Q: What does HSE06 on r2SCAN geometries give for InGaZnO4 in the R3m structure with 25% Nb occupancy of the Ga positions (dopant density 3.1×10²¹ cm⁻³) (crystal with separate Ga and Zn layers, neutral dopants in a periodic supercell, undoped r2SCAN lattice parameters, Cs site symmetry, without SOC) (remark: this method missed its lab check; another form is close in energy, and other methods may prefer it)?
A: The computed ΔEg (undoped host, same electron density, jellium background) is -0.244 eV, the blue shift of the absorption edge of the undoped host at the same electron concentration in jellium is 1.878 eV, the electron optical effective mass (undoped host, same electron concentration, jellium background) is 0.610 mₑ and the unscreened Drude plasma energy with the dopants replaced by jellium at the same free-electron density is 2.63 eV.

Task: estimate the HSE06 on r2SCAN geometries result for Si (Fd-3m) doped with 1.85 at.% substitutional As (9.2×10²⁰ cm⁻³) (periodic dopants in charge state q = 0, undoped lattice parameters from r2SCAN, w/o SOC) (remark: this method missed its lab check).
Answer: computed ΔEg (undoped host, same electron density, jellium background) -0.031 eV, electron optical effective mass (undoped host, same electron concentration, jellium background) 0.352 mₑ and unscreened Drude plasma energy with the dopants replaced by jellium at the same free-electron density 1.90 eV

Q: What does TASK on r2SCAN geometries give for Bi-substituted 3C-SiC (F-43m) at a doping level of 1.5×10²¹ atoms/cm³ (3.12% of Si lattice positions) (periodic dopants in charge state q = 0, undoped lattice parameters from r2SCAN, w/o SOC) (remark: the same calculation in HSE06 missed its lab check)?
A: The computed ΔEg (undoped host, same electron density, jellium background) is -0.045 eV, the electron optical effective mass (undoped host, same electron concentration, jellium background) is 0.346 mₑ and the unscreened Drude plasma energy with the dopants replaced by jellium at the same free-electron density is 2.45 eV.

Q: What does TASK on r2SCAN geometries give for β-Ga2O3 (C2/m) with Zr on 4.17% of the Ga sites (1.6×10²¹ cm⁻³) (periodic array of neutral dopants, site beside 6 O, at the undoped r2SCAN lattice, site symmetry m, no spin-orbit coupling) (remark: the same calculation in HSE06 missed its lab check)?
A: The computed ΔEg (undoped host, same electron density, jellium background) is -0.056 eV, the blue shift of the absorption edge of the undoped host at the same electron concentration in jellium is 1.247 eV, the electron optical effective mass (undoped host, same electron concentration, jellium background) is 0.490 mₑ and the unscreened Drude plasma energy with the dopants replaced by jellium at the same free-electron density is 2.11 eV.

Task: estimate the DFT (r2SCAN) result for InP (F-43m) at a substitutional Si doping level of 7.3×10²⁰ cm⁻³ (In-site dopant fraction x = 3.7%) (ordered doping with neutral centers, lattice parameters constrained to undoped r2SCAN+rVV10 values, excluding spin-orbit coupling) (remark: the same calculation in HSE06 missed its lab check).
Answer: computed ΔEg (undoped host, same electron density, jellium background) -0.011 eV

Q: What does DFT (r2SCAN) give for P63mc GaN containing 1.2×10²¹ cm⁻³ of Se_N substitutional defects (2.78% of N sites) (periodic dopants in charge state q = 0, undoped lattice parameters from r2SCAN, w/o SOC) (remark: the same calculation in HSE06 missed its lab check)?
A: The computed ΔEg (undoped host, same electron density, jellium background) is -0.023 eV, the blue shift of the absorption edge of the undoped host at the same electron concentration in jellium is 1.509 eV, the electron optical effective mass (undoped host, same electron concentration, jellium background) is 0.462 mₑ and the unscreened Drude plasma energy with the dopants replaced by jellium at the same free-electron density is 1.91 eV.

Task: estimate the TASK on r2SCAN geometries result for Ga-substituted 3C-SiC (F-43m) at a doping level of 3.0×10²¹ atoms/cm³ (6.25% of Si lattice positions) (periodic dopants in charge state q = 0, undoped lattice parameters from r2SCAN, w/o SOC) (remark: the same calculation in HSE06 missed its lab check).
Answer: computed hole-induced band gap change in the pristine host (jellium model, equal carrier density) 0.082 eV, optical effective mass m*_opt of the dopant-free host with as many holes and a uniform neutralizing background 0.704 mₑ and bare plasma frequency ωp of the pristine host at equal hole density in a uniform neutralising background 2.43 eV

Task: estimate the LAK on r2SCAN geometries result for InGaZnO4 in the R3m structure with 25% Nb occupancy of the Zn positions (dopant density 3.1×10²¹ cm⁻³) (crystalline, Ga and Zn in distinct layers, ordered neutral dopants, lattice constants fixed at pristine r2SCAN values, SOC neglected) (remark: the same calculation in HSE06 missed its lab check).
Answer: computed ΔEg (undoped host, same electron density, jellium background) 0.034 eV, blue shift of the absorption edge of the undoped host at the same electron concentration in jellium 2.003 eV, electron optical effective mass (undoped host, same electron concentration, jellium background) 0.644 mₑ and unscreened Drude plasma energy with the dopants replaced by jellium at the same free-electron density 2.56 eV

Q: What does HSE06 on r2SCAN geometries give for Si3Ge (space group P-4m2) in which In replaces 2.08% of the Si atoms (7.5×10²⁰ cm⁻³) (ordered alloy, periodic array of neutral dopants, site beside 2 Si and 2 Ge, at the undoped r2SCAN lattice, site symmetry mm2, no spin-orbit coupling) (remark: this method missed its lab check; another form is close in energy, and other methods may prefer it)?
A: The computed hole-induced band gap change in the pristine host (jellium model, equal carrier density) is -0.022 eV, the optical effective mass m*_opt of the dopant-free host with as many holes and a uniform neutralizing background is 0.343 mₑ and the bare plasma frequency ωp of the pristine host at equal hole density in a uniform neutralising background is 1.74 eV.

Q: What does DFT (r2SCAN) give for GaN (P63mc) with Be on 2.08% of the Ga sites (9.2×10²⁰ cm⁻³) (periodic array of neutral dopants, at the undoped r2SCAN lattice, no spin-orbit coupling) (remark: the same calculation in HSE06 missed its lab check)?
A: The computed hole-induced band gap change in the pristine host (jellium model, equal carrier density) is 0.022 eV, the optical gap widening in a charged cell of the undoped host with as many holes and a uniform negative background is 0.250 eV, the optical effective mass m*_opt of the dopant-free host with as many holes and a uniform neutralizing background is 1.46 mₑ and the bare plasma frequency ωp of the pristine host at equal hole density in a uniform neutralising background is 0.929 eV.

Q: What does TASK on r2SCAN geometries give for β-Ga2O3 (C2/m) with Si on 8.33% of the Ga sites (3.2×10²¹ cm⁻³) (periodic array of neutral dopants, site beside 4 O, at the undoped r2SCAN lattice, no spin-orbit coupling) (remark: the same calculation in HSE06 missed its lab check)?
A: The computed ΔEg (undoped host, same electron density, jellium background) is -0.112 eV, the blue shift of the absorption edge of the undoped host at the same electron concentration in jellium is 1.733 eV, the electron optical effective mass (undoped host, same electron concentration, jellium background) is 0.593 mₑ and the unscreened Drude plasma energy with the dopants replaced by jellium at the same free-electron density is 2.72 eV.

Q: What does TASK on r2SCAN geometries give for As-doped Si (Fd-3m, 3.12 at.% substitutional As, 1.5×10²¹ cm⁻³) (periodic dopants in charge state q = 0, undoped lattice parameters from r2SCAN, w/o SOC) (remark: the same calculation in HSE06 missed its lab check)?
A: The computed ΔEg (undoped host, same electron density, jellium background) is -0.034 eV, the electron optical effective mass (undoped host, same electron concentration, jellium background) is 0.357 mₑ and the unscreened Drude plasma energy with the dopants replaced by jellium at the same free-electron density is 2.45 eV.

Q: What does LAK on r2SCAN+rVV10 geometries give for the 2H polytype of MoTe2 (P63/mmc) with niobium replacing 12.5% of the molybdenum (1.6×10²¹ dopant atoms per cm³) (layered bulk crystal, periodic neutral dopants, pristine r2SCAN+rVV10 cell, no SOC) (remark: the same calculation in HSE06 missed its lab check)?
A: The computed hole-induced band gap change in the pristine host (jellium model, equal carrier density) is -0.002 eV.

Task: estimate the DFT (r2SCAN) result for β-Ga2O3 (C2/m) with substitutional H_O at a concentration of 1.6×10²¹ cm⁻³ (2.78% of O sites) (ordered neutral dopants, 3 Ga neighbors (1 tetrahedral), undoped-host lattice (r2SCAN), site sym. m, w/o SOC) (remark: the same calculation in HSE06 missed its lab check; another form is close in energy, and other methods may prefer it).
Answer: computed ΔEg (undoped host, same electron density, jellium background) -0.020 eV, blue shift of the absorption edge of the undoped host at the same electron concentration in jellium 1.356 eV, electron optical effective mass (undoped host, same electron concentration, jellium background) 0.483 mₑ and unscreened Drude plasma energy with the dopants replaced by jellium at the same free-electron density 2.13 eV

Q: What does LAK on r2SCAN geometries give for P63mc GaN containing 1.2×10²¹ cm⁻³ of S_N substitutional defects (2.78% of N sites) (periodic dopants in charge state q = 0, undoped lattice parameters from r2SCAN, w/o SOC) (remark: the same calculation in HSE06 missed its lab check)?
A: The computed ΔEg (undoped host, same electron density, jellium background) is -0.022 eV, the blue shift of the absorption edge of the undoped host at the same electron concentration in jellium is 1.471 eV, the electron optical effective mass (undoped host, same electron concentration, jellium background) is 0.459 mₑ and the unscreened Drude plasma energy with the dopants replaced by jellium at the same free-electron density is 1.91 eV.

Task: estimate the LAK on r2SCAN geometries result for Si (Fd-3m) with Sb on 1.85% of the Si sites (9.2×10²⁰ cm⁻³) (periodic array of neutral dopants, at the undoped r2SCAN lattice, no spin-orbit coupling) (remark: the same calculation in HSE06 missed its lab check).
Answer: computed ΔEg (undoped host, same electron density, jellium background) -0.005 eV, electron optical effective mass (undoped host, same electron concentration, jellium background) 0.379 mₑ and unscreened Drude plasma energy with the dopants replaced by jellium at the same free-electron density 1.83 eV

Task: estimate the TASK on r2SCAN geometries result for the 3C polytype of SiC (F-43m) in which nitrogen substitutes for 1.56% of the carbon atoms (7.6×10²⁰ dopants per cm³) (periodic dopants in charge state q = 0, undoped lattice parameters from r2SCAN, w/o SOC) (remark: the same calculation in HSE06 missed its lab check).
Answer: computed ΔEg (undoped host, same electron density, jellium background) -0.023 eV, electron optical effective mass (undoped host, same electron concentration, jellium background) 0.321 mₑ and unscreened Drude plasma energy with the dopants replaced by jellium at the same free-electron density 1.80 eV

Q: What does LAK on r2SCAN geometries give for Si3Ge (P-4m2) containing 1.5×10²¹ Al atoms/cm³ in place of 4.17% of the Si atoms (ordered alloy, periodic array of neutral dopants, site beside 2 Si and 2 Ge, at the undoped r2SCAN lattice, site symmetry mm2, no spin-orbit coupling) (remark: the same calculation in HSE06 missed its lab check; another form is close in energy, and other methods may prefer it)?
A: The computed hole-induced band gap change in the pristine host (jellium model, equal carrier density) is 0.030 eV, the optical effective mass m*_opt of the dopant-free host with as many holes and a uniform neutralizing background is 0.391 mₑ and the bare plasma frequency ωp of the pristine host at equal hole density in a uniform neutralising background is 2.31 eV.

Task: estimate the DFT (r2SCAN) result for SiGe (F-43m) with B on 0.926% of the Ge sites (2.2×10²⁰ cm⁻³) (ordered alloy, periodic array of neutral dopants, at the undoped r2SCAN lattice, no spin-orbit coupling) (remark: the same calculation in HSE06 missed its lab check).
Answer: computed hole-induced band gap change in the pristine host (jellium model, equal carrier density) 0.005 eV, optical effective mass m*_opt of the dopant-free host with as many holes and a uniform neutralizing background 0.288 mₑ and bare plasma frequency ωp of the pristine host at equal hole density in a uniform neutralising background 1.02 eV

Q: What does DFT (r2SCAN) give for the 3C polytype of SiC (F-43m) in which bismuth substitutes for 0.926% of the silicon atoms (4.5×10²⁰ dopants per cm³) (periodic dopants in charge state q = 0, undoped lattice parameters from r2SCAN, w/o SOC) (remark: the same calculation in HSE06 missed its lab check)?
A: The computed ΔEg (undoped host, same electron density, jellium background) is -0.004 eV, the electron optical effective mass (undoped host, same electron concentration, jellium background) is 0.326 mₑ and the unscreened Drude plasma energy with the dopants replaced by jellium at the same free-electron density is 1.38 eV.

Q: What does LAK on r2SCAN geometries give for bulk GaAs (F-43m) in which Ge substitutes for 6.25% of the Ga (N_Ge = 1.4×10²¹ cm⁻³) (periodic dopants in charge state q = 0, undoped lattice parameters from r2SCAN, w/o SOC) (remark: the same calculation in HSE06 missed its lab check)?
A: The computed ΔEg (undoped host, same electron density, jellium background) is -0.011 eV.

Q: What does LAK on r2SCAN geometries give for ZnO (P63mc) at a doping level of 2.6×10²¹ cm⁻³ (6.25% substitution of Zn by B) (neutral dopants in a periodic supercell, undoped r2SCAN lattice parameters, without SOC) (remark: the same calculation in HSE06 missed its lab check)?
A: The computed ΔEg (undoped host, same electron density, jellium background) is -0.026 eV, the blue shift of the absorption edge of the undoped host at the same electron concentration in jellium is 1.948 eV, the electron optical effective mass (undoped host, same electron concentration, jellium background) is 0.579 mₑ and the unscreened Drude plasma energy with the dopants replaced by jellium at the same free-electron density is 2.51 eV.

Task: estimate the TASK on r2SCAN geometries result for InAs (F-43m) with Se on 6.25% of the As sites (1.1×10²¹ cm⁻³) (periodic array of neutral dopants, at the undoped r2SCAN+rVV10 lattice, no spin-orbit coupling) (remark: the same calculation in HSE06 missed its lab check).
Answer: computed ΔEg (undoped host, same electron density, jellium background) -0.037 eV

Task: estimate the LAK on r2SCAN geometries result for GaN (P63mc) with Be on 6.25% of the Ga sites (2.7×10²¹ cm⁻³) (periodic array of neutral dopants, at the undoped r2SCAN lattice, no spin-orbit coupling) (remark: the same calculation in HSE06 missed its lab check).
Answer: computed hole-induced band gap change in the pristine host (jellium model, equal carrier density) 0.060 eV, optical gap widening in a charged cell of the undoped host with as many holes and a uniform negative background 0.537 eV, optical effective mass m*_opt of the dopant-free host with as many holes and a uniform neutralizing background 1.47 mₑ and bare plasma frequency ωp of the pristine host at equal hole density in a uniform neutralising background 1.61 eV

Task: estimate the LAK on r2SCAN geometries result for Al-substituted 3C-SiC (F-43m) at a doping level of 1.8×10²¹ atoms/cm³ (3.7% of Si lattice positions) (periodic dopants in charge state q = 0, undoped lattice parameters from r2SCAN, w/o SOC) (remark: the same calculation in HSE06 missed its lab check).
Answer: computed hole-induced band gap change in the pristine host (jellium model, equal carrier density) 0.049 eV, optical effective mass m*_opt of the dopant-free host with as many holes and a uniform neutralizing background 0.718 mₑ and bare plasma frequency ωp of the pristine host at equal hole density in a uniform neutralising background 1.85 eV

Task: estimate the LAK on r2SCAN geometries result for bulk InAs (F-43m) in which Ge substitutes for 6.25% of the As (N_Ge = 1.1×10²¹ cm⁻³) (ordered doping with neutral centers, lattice parameters constrained to undoped r2SCAN+rVV10 values, excluding spin-orbit coupling) (remark: the same calculation in HSE06 missed its lab check).
Answer: computed hole-induced band gap change in the pristine host (jellium model, equal carrier density) 0.009 eV, optical gap widening in a charged cell of the undoped host with as many holes and a uniform negative background 0.541 eV, optical effective mass m*_opt of the dopant-free host with as many holes and a uniform neutralizing background 0.521 mₑ and bare plasma frequency ωp of the pristine host at equal hole density in a uniform neutralising background 1.72 eV

Task: estimate the TASK on r2SCAN geometries result for Si3Ge (space group P-4m2) in which Sb replaces 6.25% of the Ge atoms (7.5×10²⁰ cm⁻³) (chemically ordered alloy, periodic neutral impurities, r2SCAN lattice of the undoped host, spin-orbit coupling neglected) (remark: the same calculation in HSE06 missed its lab check).
Answer: computed ΔEg (undoped host, same electron density, jellium background) -0.025 eV

Task: estimate the LAK on r2SCAN geometries result for InAs (F-43m) at a substitutional C doping level of 6.6×10²⁰ cm⁻³ (As-site dopant fraction x = 3.7%) (ordered doping with neutral centers, lattice parameters constrained to undoped r2SCAN+rVV10 values, excluding spin-orbit coupling) (remark: the same calculation in HSE06 missed its lab check).
Answer: computed hole-induced band gap change in the pristine host (jellium model, equal carrier density) 0.006 eV, optical gap widening in a charged cell of the undoped host with as many holes and a uniform negative background 0.387 eV, optical effective mass m*_opt of the dopant-free host with as many holes and a uniform neutralizing background 0.497 mₑ and bare plasma frequency ωp of the pristine host at equal hole density in a uniform neutralising background 1.35 eV

Q: What does DFT (r2SCAN) give for GaAs (F-43m) at a substitutional Si doping level of 6.9×10²⁰ cm⁻³ (As-site dopant fraction x = 3.12%) (periodic dopants in charge state q = 0, undoped lattice parameters from r2SCAN, w/o SOC) (remark: the same calculation in HSE06 missed its lab check)?
A: The computed hole-induced band gap change in the pristine host (jellium model, equal carrier density) is 0.006 eV, the optical gap widening in a charged cell of the undoped host with as many holes and a uniform negative background is 0.422 eV, the optical effective mass m*_opt of the dopant-free host with as many holes and a uniform neutralizing background is 0.411 mₑ and the bare plasma frequency ωp of the pristine host at equal hole density in a uniform neutralising background is 1.52 eV.

Q: What does LAK on r2SCAN geometries give for SiGe (F-43m) with Al on 6.25% of the Si sites (1.5×10²¹ cm⁻³) (ordered alloy, periodic array of neutral dopants, at the undoped r2SCAN lattice, no spin-orbit coupling) (remark: the same calculation in HSE06 missed its lab check)?
A: The computed hole-induced band gap change in the pristine host (jellium model, equal carrier density) is 0.030 eV, the optical effective mass m*_opt of the dopant-free host with as many holes and a uniform neutralizing background is 0.365 mₑ and the bare plasma frequency ωp of the pristine host at equal hole density in a uniform neutralising background is 2.35 eV.

Task: estimate the HSE06 on r2SCAN geometries result for bulk InAs (F-43m) in which Te substitutes for 6.25% of the As (N_Te = 1.1×10²¹ cm⁻³) (ordered doping with neutral centers, lattice parameters constrained to undoped r2SCAN+rVV10 values, excluding spin-orbit coupling) (remark: this method missed its lab check).
Answer: computed ΔEg (undoped host, same electron density, jellium background) -0.055 eV

Task: estimate the LAK on r2SCAN geometries result for Si3Ge (P-4m2) with P on 6.25% of the Ge sites (7.5×10²⁰ cm⁻³) (ordered alloy, periodic array of neutral dopants, at the undoped r2SCAN lattice, no spin-orbit coupling) (remark: the same calculation in HSE06 missed its lab check).
Answer: computed ΔEg (undoped host, same electron density, jellium background) 0.003 eV